formula  symmetry  case  theory  min. Eg^dir (G0W0+SOC, HSE06 start) [eV]  difference between the lowest direct and fundamental band gaps (E_dir − Eg) from G₀W₀ on top of HSE06, including SOC [eV]
tetragonal Ra₂HfO₄  #139  start: HSE06  G₀W₀@HSE06 (with r2SCAN's spin-orbit coupling added)  5.70  0.07